Computed values

(100)-oriented rock-salt NaBr surface, terminated by NaBr over NaBr, from the bulk band edges
functional: r2SCAN+rVV10
ionization energy: 6.58 eV

GaMg$_{2}$SbN$_{4}$ [#31], Si$_{\mathrm{Sb}}$, assuming phase equilibrium with the bulk decomposition products
functional: r2SCAN with HSE06 band edges
remark: further charges may be stable
energy of defect formation with the Fermi level at the gap centre: 1.75 eV